inward diffusion of H at the ferromagnetic Co(0001) surface, 2.1 hydrogen atoms nm⁻², surface to subsurface (depth ≤ 2.15 Å), most stable site in each region, no quantum tunneling by RPBE + harmonic transition-state theory on rescaled rev-vdW-DF2 geometries and vibrations -> common logarithm of the first-order rate constant (s⁻¹) at 200 °C 2.9, common logarithm of the first-order rate constant (s⁻¹) at 300 °C 4.7, common logarithm of the first-order rate constant (s⁻¹) at 400 °C 5.9
alpha-quartz SiO2 [P3221], Y on Si's site, charge +1, spin 1, about C1 symmetry, nucleus: Y with 7 O at 1.99 to 2.74 Å, part of the defect, 3.24 Å from the atom with the most spin by DD-PBE0 on HSE06 geometries (remark: a lower, rearranged state exists) -> spin-up minus spin-down electron count in the atom's Voronoi cell -0.006 electrons
hydroxylated ZrO2(-111) in the monoclinic phase, with 4.5 bridging OH/nm², reaction [C5H7O2]* + Ru(EtCp)2 → EtCp* + [C5H7O2]Ru(EtCp)* (Ru(EtCp)2 = bis(ethylcyclopentadienyl)ruthenium) at a full inhibitor layer of acetylacetone (enol) (bound by Hacac + OH* → C5H7O2* + H2O; 3.0 per nm²), 1.33 nm² surface unit cell by r2SCAN+rVV10 (remark: not checked against measurements; from a constrained structure, not a true saddle) -> apparent activation energy relative to the separated reactants 5.32 eV, activation energy from the adsorbed state 6.02 eV
borophosphosilicate glass with three B and two P to 14 Si (modelled as Si28B6P4O75), reaction B-O + HF → B-F + H-O of one molecule with one B-O bond, at one 1.36 Å bond picked as typical, with the attacked B bonded to 3 O, and the leaving O to 1 B and 1 Si at an angle of 127° to the bond, at the transition state by r2SCAN+rVV10 (remark: the glass is a bond-switching model; the attacked bond doesn't fully break) -> imaginary frequency ν‡ with the rest of the glass network frozen 980 cm^-1, B–O distance (attacked atom to leaving atom) 1.50 Å, d(B–F) between the attacked atom and the F from the molecule 1.68 Å, distance between the F of the molecule and the transferred H 1.18 Å, distance d(O–H) between the leaving and transferred atoms 1.22 Å
gaseous Co(MeCp)2, name: bis(methylcyclopentadienyl)cobalt by PBE0-D3(BJ)//ωB97X-D3(BJ) -> electronic energy of the quartet relative to the doublet 0.23 eV
the gas-phase dissociative ionization e⁻ + Ru(cod)(CO)3 → Ru(CO)3⁺ + cod + 2 e⁻, cod: 1,5-cyclooctadiene by PBE0-D3(BJ)//ωB97X-D3(BJ) (remark: not checked against measurements) -> thermochemical threshold E_th(0 K) 9.96 eV
gas-phase reaction W(NEt2)5 → W(NHEt)(NEt2)4 + C2H4 by transition-state theory on ωB97M(2)//PBE0-D3(BJ) (remark: not checked against measurements) -> base-10 logarithm of the high-pressure limiting rate constant (in s⁻¹) at 200 °C -17.0, base-10 logarithm of the high-pressure limiting rate constant (in s⁻¹) at 300 °C -11.7, base-10 logarithm of the high-pressure limiting rate constant (in s⁻¹) at 400 °C -7.9
TiN(111)/o-Hf0.5Zr0.5O2/TiN(111) heterostructure with extra O at an areal density of 5.6 nm⁻², O atom (bonded to 3 Ti at 2.09 to 2.40 Å and 2 Zr at 2.21 to 2.28 Å; 1.4 Å outside the electrode's outer plane that the polarization points away from) in a stack by LAK ΔSCF on r2SCAN geometries (remark: atoms' shifts narrowly missed their lab check; one small model of the interface; the oxide has a head-to-head domain wall; the shift's zero is unsure by a few tenths of an eV) -> O 1s photoelectron peak shift in binding energy, zeroed at the mean line 3 to 5.5 Å into the orthorhombic Hf0.5Zr0.5O2 from the metal -0.45 eV
W(C2H5)Cl4 on W(110) by rev-vdW-DF2 (remark: this method missed its lab check; some starts fell apart, so it may be short-lived) -> formation energy (reference phases: W(s), CH4(g), HCl(g), H2(g)) -4.24 eV
cuprite (cuprous oxide), N dopant on an O site by DFT-HSE06 (remark: not checked against measurements) -> maximum stable charge state, q_max 1 e, minimum stable charge q_min -1 e
nitrogen-on-oxygen substitutional defect in InGaZnO4 (amorphous, low density, 5.53 g/cm³), on the oxygen site formerly bound to gallium at 1.90 Å, zinc at 2.02 and 2.12 Å and indium at 2.11 Å, Fermi energy at the conduction band edge, with respect to ½N2 and ½O2 by DFT-HSE06 (remark: a learned potential made the glass; not checked against measurements, and a related check on crystals missed; one site in one model) -> defect formation energy E^f[X^q] for q = +1 5.50 eV, defect formation energy E^f[X^q] for q = -1 3.70 eV
Hf(NEtMe)4 adsorbed on TiN(111), with a full layer of O in the places of the next N, coverage 0.68 per nm², intact by r2SCAN+rVV10 (remark: an idealized termination; a bond of the surface opens) -> shortest N-Ti bond length between adsorbate and surface 2.04 Å, maximum adsorption-induced Hf–N bond length change 0.237 Å, maximum adsorption-induced C–N bond length change 0.049 Å, maximum adsorption-induced C–H bond length change -0.010 Å
monoclinic P21/c HfO2 co-doped with Y (6.25%) and Ta (6.25%) on the cation sublattice, lattice-matched to the polar phase's (001) plane under 0% biaxial strain, own minimum-energy orientation, cation disorder from a single Hf28Y2Ta2O64 SQS by DFT-r2SCAN (remark: not checked against measurements) -> shortest axis of the pseudocubic unit cell 5.042 Å, intermediate pseudocubic lattice parameter 5.255 Å, largest pseudocubic lattice parameter 5.285 Å
LaNiO3/t-BaTiO3 (P4mm)/LaNiO3 (001) junction with LaO-terminated electrodes at zero bias (short circuit), 17 cation layers, TiO2-terminated, cubic perovskite LaNiO3 strained to match the film, abrupt interfaces, single domain by r2SCAN+rVV10 (remark: not checked against measurements) -> minimum in-plane principal strain applied to the electrode to match the film (positive for tension) 4.5 %, max. principal electrode strain for lattice matching to the film (tensile > 0) 4.5 %
amorphous InGaZnO_x (In/Ga/Zn molar ratio 1/3/2), O atom (neighbours Ga at 1.85 Å (which has 4 O), Ga at 1.87 Å (4 O), Zn at 2.14 Å (3 O), Zn at 2.31 Å (4 O); 2.53 Å from the defect) at an O vacancy (charge 0; the missing O was bonded to 1 Ga and 3 Zn; nearest metals Zn at 1.4 Å, Ga at 1.6 Å, Zn at 2.0 Å, Zn at 2.0 Å and Ga at 3.1 Å), spectrum broadened by 1 eV, photon energies calibrated using the experimental ZnO peak by r2SCAN with a full core hole (remark: such values missed their lab check; a learned potential made the glass) -> leading-edge position of the O K-edge XAS at σ_abs = 0.25 Mb 532.86 eV, centroid energy of the O K-edge absorption spectrum between 528 and 548 eV 538.46 eV, O K-edge XANES peak energy (peak 1 of 2) 535.3 eV, energy of the 2nd of 2 peaks in the O K-edge XANES 546.9 eV
gallium nitride (GaN), complex of a Ge dopant on a Ga site and a N vacancy, charge 0, atom: Ga with 3 N at 1.96 to 1.98 Å, 1.8 Å from the defect by HSE06 ΔSCF on r2SCAN geometries (remark: such values missed their lab check, which had only other elements) -> binding-energy shift of the Ga 2p photoemission peak from its position in the defect-free material -0.13 eV
gas-phase dissociative electron attachment e⁻ + ZrCpH2 → ZrCpH + H⁻ by CCSD(T)//ωB97X-D3(BJ) (remark: not checked against measurements) -> thermochemical threshold E_th(0 K) 2.26 eV
ScClBr⁺ + Cl dissociation pathway of isolated ScCl2Br⁺ by ωB97M-V//ωB97X-D3(BJ) (remark: not checked against measurements) -> dissociation energy D_0 1.78 eV
HCl adsorbed on AlN(0001), with NH2 on three in four of the top Al atoms and NH3 on the rest, coverage 1.00 per nm², intact by RPA+rSE@PBEsol//r2SCAN+rVV10 (remark: not checked against measurements; the slab has an unscreened polarization field; at best metastable, as a reacted form is lower in r2SCAN+rVV10) -> electronic adsorption energy ΔE_ads, exothermic negative -0.13 eV
*COOH → *COH + *O over Mo(111) by RPBE//rev-vdW-DF2 (remark: not checked against measurements) -> Δ_rE for separately adsorbed species -0.34 eV
β-phase Ga2O3 (C2/m) at a doping level of 3.2×10²¹ cm⁻³ (Mo substituting for 8.33% of the Ga atoms), periodic supercell, dopant charge state q = 0, site next to 6 O, undoped r2SCAN cell parameters, SOC not included by LAK on r2SCAN geometries (remark: not checked against measurements; other states lie between the host-like edges) -> calculated bandgap shift upon doping, measured between the host-like band edges 0.326 eV
exchange reaction SiH(CH3)3(g) + AlH3(g) → SiH2(CH3)2(g) + AlH2(CH3)(g) by transition-state theory with Eckart tunneling on ωB97M-V//ωB97X-D3(BJ) (remark: not checked against measurements) -> log10 of the reaction efficiency k/k_coll at 100 °C in the high-pressure limit -15.9, log10 of the reaction efficiency k/k_coll at 200 °C in the high-pressure limit -13.5, log10 of the reaction efficiency k/k_coll at 300 °C in the high-pressure limit -11.9, log10 of the reaction efficiency k/k_coll at 400 °C in the high-pressure limit -10.8
amorphous In-Ga mixed oxide with a molar In-to-Ga ratio of 1:2, O atom (neighbours Ga at 1.82 Å (which has 4 O), Ga at 1.87 Å (5 O), Ga at 2.10 Å (5 O); 2.42 Å from the defect) at an O vacancy holding one H (charge -1; as H on metal; the missing O was bonded to 4 Ga; nearest metals Ga at 1.7 Å, Ga at 2.0 Å, Ga at 2.2 Å, Ga at 2.2 Å and Ga at 3.3 Å) by r2SCAN ΔSCF (remark: not checked against measurements; a learned potential made the glass; it may ionize in a larger cell; metals trap two of the electrons, and in HSE06 such forms are almost never as stable as charge +1; without the cell's charged background, about 0.2 eV higher per unit of positive charge) -> O 1s XPS binding energy shift vs. the mean over O atoms in the defect-free film 0.05 eV
uncovered (111) face of copper, C atom (in C2H5Zn; bonded to 2 H, C and Zn) of reacted ZnEt2 (split into C2H5Zn (on Cu) and C2H5 (on Cu)), adsorbate coverage of 0.67 per nm² by PBEsol ΔSCF on r2SCAN+rVV10 geometries (remark: its lab check passed, but had no case like this; other products may be lower) -> C 1s BE (vs. E_F, one-point calibration to experiment) 283.32 eV
titanium trialuminide (Al3Ti) [No. 139], anti-site disordering, D0₂₂-type, Bragg-Williams order parameter 0.75, ordered: 1, random: 0 by DFT-PBEsol -> RMS atomic displacement from lattice sites 0.06 Å, largest principal strain against the perfect crystal at equal volume (in any cell, uncertain by up to 2 points) 2.8 %
gaseous CoCp(OH2), name: aqua(cyclopentadienyl)cobalt by B2GP-PLYP-D3(BJ)//ωB97X-D3(BJ) (remark: not checked against measurements) -> vertical ionization energy 6.37 eV, IE_ad 6.22 eV, vertical electron affinity EA_v 0.18 eV
Mg substituting for Al at the Σ5 (310)[001] symmetric tilt grain boundary in CsCl-type RuAl, one solute atom per 0.84 nm² by DFT-PBEsol (remark: not checked against measurements) -> lowest segregation energy, referenced to a substitutional site in bulk RuAl (negative values favour segregation) -1.05 eV
H transfer from adsorbed EtCpH to the Ru(0001) surface to form adsorbed EtCp, EtCpH: 1-ethylcyclopentadiene by RPBE//rev-vdW-DF2 -> forward activation barrier from the adsorbed reactant 0.17 eV, transition-state energy relative to the gas-phase reactant -0.36 eV
Si2N2O [Cmc21], vacancy of O next to interstitial H, charge -1, C1 symmetry, local vibrational mode: the 2nd highest of 2, in a phonon gap by DFT-r2SCAN -> fraction of the mode's kinetic energy on a nearby N atom (larger contribution of 2 such atoms) 0.31, fractional contribution of the defect's hydrogen atom to the kinetic energy of the mode 0.22, mode kinetic energy fraction on the smaller contributor of 2 nearby N atoms 0.15, fraction of the mode's kinetic energy on a Si atom 1.55 Å from the defect's H atom 0.09
gas-phase reaction POF3 → PF3 + O by optB88-vdW//PBE0-D3(BJ) (remark: not checked against measurements) -> reaction enthalpy Δ_rH at T = 298 K 543.0 kJ mol⁻¹
titanium aluminide (TiAl) [No. 123], bound C–vacancy pair, with the vacancy on the Ti site,, C adjacent to 2 Al and 3 Ti, including the cost of creating the vacancy, CH4 as C source with H2 as by-product, elemental reservoir for the removed Ti by DFT-r2SCAN (remark: not checked against measurements; run without spin, though r2SCAN would give the crystal moments; a site further from the vacancy may bind it more) -> solution energy E_sol excluding zero-point energy 3.03 eV, heat of solution with zero-point correction 2.47 eV
SiHI2* dissociation to SiHI* + I* on the CoSi(100) surface exposing both Co and Si by harmonic transition-state theory on optB88-vdW//rev-vdW-DF2 (remark: the same calculation in rev-vdW-DF2 missed its lab check on barriers; a bond is so stretched that an adsorbate may be little more than its pieces) -> common logarithm of the rate constant of the back reaction in s⁻¹ per site, at 300 °C and unit coverages 11.2